Calculated properties

| crystal | case | functional | remark | result |
|---|---|---|---|---|
| S + W system (two neutral atoms in free space) | lowest-energy electronic solution found, vs. two non-interacting atoms | scalar-relativistic r²SCAN | not checked against measurements | energy relative to the separated atoms at R = 0.25 Å 10916.7 eV; energy relative to the separated atoms at R = 0.3 Å 6951.3 eV; energy relative to the separated atoms at R = 0.35 Å 4648.6 eV; energy relative to the separated atoms at R = 0.4 Å 3222.8 eV; energy relative to the separated atoms at R = 0.45 Å 2275.4 eV; energy relative to the separated atoms at R = 0.5 Å 1631.7 eV |
| Ti + Se system (two neutral atoms in free space) | lowest-energy electronic solution found, vs. two non-interacting atoms | scalar-relativistic r²SCAN | not checked against measurements | energy relative to the separated atoms at R = 0.6 Å 713.0 eV; energy relative to the separated atoms at R = 0.7 Å 434.2 eV; energy relative to the separated atoms at R = 0.8 Å 276.3 eV |
| an isolated pair of neutral P and Sr atoms | lowest electronic state found, relative to the separate atoms | scalar-relativistic PBE0 | not checked against measurements | energy relative to the separated atoms at R = 0.5 Å 1144.4 eV; energy relative to the separated atoms at R = 0.6 Å 645.4 eV; energy relative to the separated atoms at R = 0.7 Å 397.2 eV; energy relative to the separated atoms at R = 0.8 Å 261.9 eV; energy relative to the separated atoms at R = 0.9 Å 177.4 eV; energy relative to the separated atoms at R = 1 Å 119.3 eV |
| an isolated pair of neutral Br atoms | lowest electronic state found, relative to the separate atoms | scalar-relativistic PBE0 | not checked against measurements | energy relative to the separated atoms at R = 0.7 Å 614.6 eV; energy relative to the separated atoms at R = 0.8 Å 368.9 eV; energy relative to the separated atoms at R = 0.9 Å 234.4 eV; energy relative to the separated atoms at R = 1 Å 153.9 eV; energy relative to the separated atoms at R = 1.1 Å 101.9 eV; energy relative to the separated atoms at R = 1.2 Å 67.04 eV |